Computed values

Si: the Si(001) surface with 1 Ge, 1 P and 3 H added, structure faa519 by r2SCAN → total energy change from the initial state -2.72 eV